## Mg2ZnO3 (space group I4/mmm), -0.5% biaxial strain in the (100) plane
DFT (PBEsol) results
remark: without LO-TO splitting
highest phonon wavenumber at q = 0 (without LO–TO splitting): 564 cm⁻¹

## MgNa2SiSe4 (space group I-42m)
DFT (PBEsol) results
remark: without LO-TO splitting
highest phonon wavenumber at q = 0 (without LO–TO splitting): 437 cm⁻¹

## TaMoSi2C4 (space group P3m1)
SevenNet-0 (machine-learned potential) results
remark: without LO-TO splitting
highest phonon wavenumber at q = 0 (without LO–TO splitting): 752 cm⁻¹

## Pd2AuSn (space group P4/mmm)
MACE-MPA-0 (machine-learned potential) results
remark: without LO-TO splitting
highest phonon wavenumber at q = 0 (without LO–TO splitting): 171 cm⁻¹

## TiV4Mo (space group F-43m)
DFT (PBEsol) results
remark: without LO-TO splitting
highest phonon wavenumber at q = 0 (without LO–TO splitting): 395 cm⁻¹

## RhMn3Ag2 (space group Pm)
PET-OMat-S (machine-learned potential) results
remark: doubtful; without LO-TO splitting
highest phonon wavenumber at q = 0 (without LO–TO splitting): 210 cm⁻¹

## HfCr2TiN2 (space group Pm)
SevenNet-l3i5 (machine-learned potential) results
remark: without LO-TO splitting
highest phonon wavenumber at q = 0 (without LO–TO splitting): 517 cm⁻¹

## Mg3Sn2Se2Te3 (space group C2/m)
MACE-MPA-0 (machine-learned potential) results
remark: without LO-TO splitting
highest phonon wavenumber at q = 0 (without LO–TO splitting): 246 cm⁻¹

## KBa2O6Cl (space group R-3m)
DFT (PBEsol) results
remark: without LO-TO splitting
highest phonon wavenumber at q = 0 (without LO–TO splitting): 664 cm⁻¹

## TaWHf2C4 (space group C2/m)
PET-OMat-S (machine-learned potential) results
remark: without LO-TO splitting
highest phonon wavenumber at q = 0 (without LO–TO splitting): 706 cm⁻¹

## Rb2CuRhF6 (space group Fm-3m)
DFT (PBEsol) results
remark: without LO-TO splitting
highest phonon wavenumber at q = 0 (without LO–TO splitting): 455 cm⁻¹

## BaIn2O4 (space group P21/m)
SevenNet-0 (machine-learned potential) results
remark: without LO-TO splitting
highest phonon wavenumber at q = 0 (without LO–TO splitting): 484 cm⁻¹

## Sr2Mg2ZnIn3Si4 (space group Cm)
DFT (PBEsol) results
remark: without LO-TO splitting
highest phonon wavenumber at q = 0 (without LO–TO splitting): 262 cm⁻¹

## AuScSe2 (space group P3m1)
DFT (PBEsol) results
remark: without LO-TO splitting
highest phonon wavenumber at q = 0 (without LO–TO splitting): 245 cm⁻¹

## CsSe3Cl (space group R3m)
MACE-MPA-0 (machine-learned potential) results
remark: doubtful: it relaxed to a cell whose proportions differ from the given one's by over 8%; without LO-TO splitting
highest phonon wavenumber at q = 0 (without LO–TO splitting): 286 cm⁻¹

## PtNi8 (space group I4/mmm)
PET-OMat-S (machine-learned potential) results
remark: without LO-TO splitting
highest phonon wavenumber at q = 0 (without LO–TO splitting): 271 cm⁻¹

## Cu4In3Sn3Sb2 (space group R3m)
MACE-MPA-0 (machine-learned potential) results
remark: without LO-TO splitting
highest phonon wavenumber at q = 0 (without LO–TO splitting): 126 cm⁻¹

## In2Ga2S5Se (space group C2)
DFT (PBEsol) results
remark: without LO-TO splitting
highest phonon wavenumber at q = 0 (without LO–TO splitting): 342 cm⁻¹

## TaNb2C (space group Cmmm)
PET-OMat-S (machine-learned potential) results
remark: without LO-TO splitting
highest phonon wavenumber at q = 0 (without LO–TO splitting): 715 cm⁻¹

## Cd4Mg3S6Se (space group R3m)
PET-MAD-S 1.6 (machine-learned potential) results
remark: without LO-TO splitting
highest phonon wavenumber at q = 0 (without LO–TO splitting): 390 cm⁻¹

## BaCeGe2 (space group Cmcm)
PET-OMat-S (machine-learned potential) results
remark: without LO-TO splitting
highest phonon wavenumber at q = 0 (without LO–TO splitting): 181 cm⁻¹

## CaLaIrNi (space group Amm2)
PET-OMat-S (machine-learned potential) results
remark: without LO-TO splitting
highest phonon wavenumber at q = 0 (without LO–TO splitting): 192 cm⁻¹

## FePtPdNi (space group I-4m2)
SevenNet-l3i5 (machine-learned potential) results
remark: without LO-TO splitting
highest phonon wavenumber at q = 0 (without LO–TO splitting): 222 cm⁻¹

## α′-Ag3In (space group Pm-3m)
vdW-DF3-opt2 results
remark: without LO-TO splitting
highest phonon wavenumber at q = 0 (without LO–TO splitting): 151 cm⁻¹